First-principles data

According to transition-state theory on ωB97M-V//r2SCAN+rVV10, the reaction O-[C3H9Si]* + TaCl5 → O-TaCl4* + [C3H9Si]Cl at a full inhibitor layer of (dimethylamino)trimethylsilane (bound by SiMe3(NMe2) + H* → SiC3H9* + C2H7N; 0.7 per nm²) on methylated amorphous SiO2 with 2.8 Si-CH3/nm² and 1.4 OH/nm² (model of SiOCH) (at a gas pressure of 10 Pa, in a 1.45 nm² simulation cell) (remark: not checked against measurements; one patch of a glass that a learned potential made; the slab may have a lower form; with estimated vibrations) has a log10 of the net turnover frequency in s⁻¹ at 250 °C, neglecting competing reactions of -10.6, a log10 of the net turnover frequency in s⁻¹ at 400 °C, neglecting competing reactions of -8.4 and a log10 of the net turnover frequency in s⁻¹ at 550 °C, neglecting competing reactions of -7.0.
According to transition-state theory on optB88-vdW//r2SCAN+rVV10, the reaction [C2H3O2]* + MoO2Cl2 → Cl* + [C2H3O2]MoO2Cl* at a full inhibitor layer of acetic acid (bound by AcOH → C2H3O2* + ½ H2; 7.6 per nm²), less one molecule per cell, on bare Ru(0001) slab (at a gas pressure of 10 Pa, in a 1.57 nm² simulation cell) (remark: not checked against measurements; from a constrained structure, not a true saddle; the adsorbed precursor is ionized, so this holds only at about one per cell; the product can fall back, so it assumes a further step that takes 1 s; the top may be a constrained point on the way into the layer; with estimated vibrations) has a log10 of the net turnover frequency in s⁻¹ at 250 °C, neglecting competing reactions of -6.5, a log10 of the net turnover frequency in s⁻¹ at 400 °C, neglecting competing reactions of -8.1 and a log10 of the net turnover frequency in s⁻¹ at 550 °C, neglecting competing reactions of -9.0.
According to transition-state theory on r2SCAN+rVV10, the reaction O-[C4H12NSi]* + MoO2Cl2 → O-MoOCl2(O[C4H12NSi])* at a full inhibitor layer of bis(dimethylamino)dimethylsilane (bound by SiMe2(NMe2)2 + H* → SiC4H12N* + C2H7N; 2.0 per nm²) on beta-Si3N4 (0001) with 6.0 OH and 6.0 NH groups per nm² (at a gas pressure of 10 Pa, in a 1.50 nm² simulation cell) (remark: not checked against measurements; from a constrained structure, not a true saddle; the slab has a lower form; with estimated vibrations) has a log10 of the net turnover frequency in s⁻¹ at 250 °C, neglecting competing reactions of -18.8, a log10 of the net turnover frequency in s⁻¹ at 400 °C, neglecting competing reactions of -15.0 and a log10 of the net turnover frequency in s⁻¹ at 550 °C, neglecting competing reactions of -12.6.
According to transition-state theory on rev-vdW-DF2//r2SCAN+rVV10, the reaction [C5H7O2]* + HfCp2Me2 → Me* + [C5H7O2]Hf(C5H5)2Me* (HfCp2Me2 = bis(cyclopentadienyl)dimethylhafnium) at a full inhibitor layer of acetylacetone (enol) (bound by Hacac + OH* → C5H7O2* + H2O; 3.3 per nm²) on a-HfO2 (6.7 OH/nm²) (at a gas pressure of 10 Pa, in a 1.19 nm² simulation cell) (remark: not checked against measurements; a higher saddle may lie on the way; a product has no bond to the surface, and might desorb; an unconfirmed saddle; one patch of a glass that a learned potential made; the product can fall back, so it assumes a further step that takes 1 s; with estimated vibrations) has a log10 of the net turnover frequency in s⁻¹ at 150 °C, neglecting competing reactions of -18.6, a log10 of the net turnover frequency in s⁻¹ at 250 °C, neglecting competing reactions of -15.9 and a log10 of the net turnover frequency in s⁻¹ at 350 °C, neglecting competing reactions of -15.6.
At the transition-state theory on rev-vdW-DF2//r2SCAN+rVV10 level, the reaction WCl5 → WCl4* + Cl* at a full inhibitor layer of butanethiol (bound by BuSH → C4H9* + S* + ½ H2; 2.7 per nm²) on bare W(110) slab (at a gas pressure of 10 Pa, in a 1.48 nm² simulation cell) (remark: not checked against measurements; from a constrained structure, not a true saddle; the adsorbed precursor is ionized, so this holds only at about one per cell; the inhibitors move aside, over an unknown barrier; the product can fall back, so it assumes a further step that takes 1 s; the rate leaves out the wait in a deeper state, so may be far too fast; the top may be a constrained point on the way into the layer; with estimated vibrations) shows a log10 of the net turnover frequency in s⁻¹ at 250 °C, neglecting competing reactions of 4.1, a log10 of the net turnover frequency in s⁻¹ at 400 °C, neglecting competing reactions of 3.4 and a log10 of the net turnover frequency in s⁻¹ at 550 °C, neglecting competing reactions of 0.4.